Simulation summary

Cd4Hg2SeS5 [P3m1] was studied in Stillinger-Weber (force field), where its Debye temperature Θ_D from the average sound velocity equals 266.8 K. SnCuPF [P4/mmm] was studied in revPBE (remark: doubtful: it includes the strain energy of another functional's geometry), where its ΔH_f equals -0.6 eV per atom. As measured, TiO2 (anatase, I41/amd) has a mean surface energy of 0.74 J/m² (anhydrous surface). A (110)-oriented surface of anatase TiO2 [I41/amd, tetragonal] (film 5.3 angstroms in thickness) was studied in Buckingham (force field), where its γ_surf equals 2.2 J/m^2. Within LDA, YGaSe3 [P3m1] is found to have a calculated maximum gap around the Fermi energy of 0.215 eV and a calculated HOMO-LUMO gap of 0.215 eV. W2Mo2S5Se3 [Cm] was studied in PBE+D3(BJ), where its average layer-to-layer distance equals 6.173 Å. Within SevenNet-l3i5 (machine-learned potential), a neutral Mn vacancy in Sc2MnSe4 [Fd-3m] (28-atom cell, from the pure elements) is found to have a formation energy E_f of 1.5 eV. Within r²SCAN, O at the N position (O_N) (site 2 of 2) in Hf5C2N3 [C2/m, monoclinic] (substituted fraction x = 1/9) is found to have a mean density of states in a window of roughly ±0.4 eV centred on E_F of 0.226 states/eV per atom. Within HSE06, SrTeO3 [P21/m, monoclinic] is found to have a calculated band gap of 2.4 eV.